DFT results

When slip by 1/3[-12-10] on the (10-10) plane in AsGa (P63mc) (interplanar spacing 2.31 Å at the slip plane) is calculated with PBEsol on r²SCAN geometries (remark: not checked against measurements), the unstable stacking fault energy (relaxed only along the normal) is 1126 mJ/m².

We ran r²SCAN+rVV10 on the reaction SiH2Cl2(g) → SiHCl2* + H* (dissociative adsorption) at the two atoms of one dimer (bare Si and bare Si) on clean Si(001)-2×1 with a single Sb atom immediately beneath the site (surface supercell of 2.36 nm²) (remark: this method missed its lab check on barriers) and found that its activation barrier (from the adsorbed state) is 0.23 eV, its transition-state energy (relative to the separated reactants) is -0.17 eV, its reverse barrier is 2.01 eV and its overall barrier (largest rise from any state to a later one) is 0.23 eV.

We ran PBEsol on rescaled r²SCAN geometries on a free-standing 0.37 nm thick (101) film of Mo2N (I41/amd) (6 atomic layers, both faces Mo-terminated and cut 0.94 Å above the next Mo/N layer, 300 K, current along [1-1-1]) (remark: not checked against measurements) and found that its ballistic conductance per width is 5.93 G₀/nm, its ballistic conductance per cross-sectional area is 1.23 ×10¹⁵ S/m², its ratio to the bulk's ballistic conductance per area is 1.34, its ratio to the bulk's conductivity (at the same constant relaxation time) is 1.01 and its share of the ballistic conductance in the majority spin channel is 50 %.

When splitting of chemisorbed SiClF3 into adsorbed SiClF2 and a fluorine adatom on Si-terminated MoSi2(112) with the tetragonal structure is calculated with optB88-vdW//rev-vdW-DF2 (remark: not checked against measurements), the reaction energy (each species adsorbed separately) is -1.03 eV.

When an As_2O≡Ga• centre near the interface of Al2O3 on cation-terminated In0.5Ga0.5As(001) (0.5 Å into the In0.5Ga0.5As from interface 1, the upper cation-terminated (001) face of In0.5Ga0.5As against Al2O3, total charge 0, reaction: Ga• + H2O → Ga-OH + H) is calculated with r2SCAN (remark: one path at one site in one model; the released atom ends up bonded, not free; the reactants have a lower arrangement; not checked against measurements), the forward barrier is 0.93 eV.

When the reaction O-WCl4* + SiH4 → O-WHCl3* + SiH3Cl (ligand swap with a co-reactant; following O-H* + WCl5 → O-WCl4* + HCl; the grafted W is bonded to one O and one OH of the surface) on SiO2(101) surface (α-cristobalite) bearing 4.9 OH/nm² as single silanols (surface supercell of 1.63 nm²) is calculated with r²SCAN+rVV10, the W-H distance at the transition state (a bond that the reaction forms) is 1.80 Å, the Si-Cl distance at the transition state (a bond that the reaction forms) is 2.38 Å, the H-Si distance at the transition state (a bond that the reaction breaks) is 1.70 Å, the W-Cl distance at the transition state (a bond that the reaction breaks) is 2.52 Å and the lower bound on the transition state's imaginary frequency is 202 cm-1.

When a Zn atom (bonded to 4 O; 3.48 Å from the defect) at interstitial H (charge -1; as H on metal; nearest metals In at 1.8 Å, Ga at 1.9 Å, Zn at 3.3 Å, In at 3.4 Å and In at 3.4 Å) in amorphous In-Ga-Zn oxide (In:Ga:Zn = 2:2:1) is calculated with LAK on r²SCAN geometries (remark: such values missed their lab check; a learned potential made the glass; usually not the lowest form at this charge; includes a lasting rearrangement of the glass), the quadrupole coupling C_Q of ⁶⁷Zn is 12.0 MHz.

When the reaction Ir(CH2CHCH2)3(g) + 1/2 [Al(N(CH3)2)3]2(g) → IrAl(s) + 3 CH3CHCH2(g) + 3 HCN(g) + 3 CH4(g) is calculated with ωB97M(2) with measured sublimation enthalpies and rev-vdW-DF2's formation energy of the solid (remark: the same calculation in ωB97M-V missed its lab check), the reaction enthalpy at 298 K is 1.42 eV.

When P21/c Hf0.5Zr0.5O2 with 6.25% of the cations replaced by Ba, charge-balanced by O vacancies at 3.12% site concentration (on a (001) polar-phase template at +2% epitaxial strain, in its own energetically favored orientation, one Hf15Zr15Ba2O62 quasirandom configuration) is calculated with r²SCAN+rVV10, the volume per cation site is 35.26 Å³ and the mean in-plane stress (positive if tensile) is -1.8 GPa.

We ran binary-encounter-Bethe (BEB) theory on Hartree-Fock orbitals with an ωB97M-V threshold on gaseous Ru(OH)2 (name: dihydroxoruthenium) (remark: not checked against measurements; Hartree-Fock's electronic state may differ from DFT's) and found that its total electron-impact ionization cross section at 70 eV is 8.28 Å², its total electron-impact ionization cross section at 100 eV is 8.42 Å², its total electron-impact ionization cross section at 200 eV is 7.20 Å², its total electron-impact ionization cross section at 500 eV is 4.50 Å² and its total electron-impact ionization cross section at 1000 eV is 2.80 Å².

When decomposition of adsorbed CH3C to adsorbed CH3 and adsorbed atomic carbon on Si-terminated CoSi2(111) is calculated with rev-vdW-DF2 (remark: not checked against measurements; the surface itself rearranges), the reaction energy (each species adsorbed separately) is 0.55 eV.

We ran r²SCAN+rVV10 on a Zr atom (bonded to 4 F) of gaseous zirconium tetrafluoride (ZrF4) (free molecule) and found that its bond length Zr-F is 1.90 Å.

We ran rev-vdW-DF2//r²SCAN+rVV10 on Ti(OiPr)4 adsorbed on bare monoclinic HfO2(-111) (coverage 0.57 per nm², intact) (remark: not checked against measurements) and found that its adsorption energy (negative if bound) is -3.22 eV.

When the reaction of HF2⁻ with Ge(OSiH3)2(SiH3)-SiH3 in water, breaking the Ge–Si bond (cluster model of native-oxide-covered SiGe) (associative attack at 1 molar etchant, with 3 more water molecules included explicitly) is calculated with LC-ωPBE-D3(BJ)/SMD//B3LYP-D4 (remark: this method missed its lab check; rough, as its top isn't a saddle; ωB97M-V's barriers for Ge and SiGe are far above those from measured etch rates), the Gibbs energy barrier at 25 °C (largest rise from the reactants or any minimum reached first) is 159.3 kJ/mol and the log10 of the Eyring rate per bond in s⁻¹ (25 °C, 1 mol/L of etchant) is -15.1.

When randomly placed B atoms on C sites in TaC (Fm-3m) (2.9 per 100 lattice sites, or 6% of the C sites) is calculated with r²SCAN on PBEsol geometries, the density of states at the Fermi level is 0.29 states/(eV atom).

We ran B3LYP-D4/C-PCM with no outer waters on [Ru(HO2)3(H2O)3] dissolved in water (octahedral, doublet, ligand bound by 3 O, protonated at O ×3; ligand, in any protonation state: peroxide) and found that its highest harmonic wavenumber is 3803 cm-1.